Computed values

At the DD-PBE0 on HSE06 geometries level, the antimony–vacancy pair (E center) (Sb_Si–Va_Si) in Si (charge -2, spin 1/2, about D3d symmetry, nucleus: Si with 4 Si at 2.34 to 2.37 Å, 2.34 Å from the atom with the most spin, mean of 12 alike) (remark: probably depends on the cell's size; sensitive to the k-mesh) shows a net spin on the atom (in its Voronoi cell) of 0.004 electrons.